DFT results

We ran r2SCAN+rVV10 on the band of the rock of CH2 bonded to C and N (mixed with the rock of CH3 bonded to C; the lower in wavenumber of 2 such; 2 modes per cell) at the reacting site after the step O-SiMe3* + SiH2(NEt2)2 → O-SiH2(NEt2)* + SiMe3(NEt2) (earlier: SiMe3(NMe2) binds at O-H and loses NMe2 as HNMe2) on α-cristobalite SiO2(101) with 4.9 single silanols per nm² (1.6 nm² cell) (remark: such values missed their lab check in r2SCAN+rVV10; the product may have lower forms) and found that its harmonic vibrational frequency (intensity-weighted average) is 787 cm-1 and its vibrational wavenumber in the harmonic approximation with hydrogen exchanged for deuterium is 586 cm-1.